Computed values

Within HSE06, interstitial O in ordered Hf<sub>0.5</sub>Zr<sub>0.5</sub>O<sub>2</sub> (space group Pc) (polar orthorhombic phase, Hf and Zr in alternate (001) planes, charge +1, spin 1/2, about C1 symmetry, nucleus: Zr with 7 O at 2.03 to 2.28 Å, 4.57 Å from the atom with the most spin) (remark: this charge is never the stable one; the isotropic part is numerically unsure by about 3 MHz; the isotropic part lacks core polarization) is found to have a ⁹¹Zr hyperfine interaction tensor eigenvalue closest to zero of -4.89 MHz, a ⁹¹Zr principal hyperfine coupling constant of intermediate magnitude of -4.98 MHz and a largest-magnitude principal value of the ⁹¹Zr hyperfine tensor of -7.05 MHz.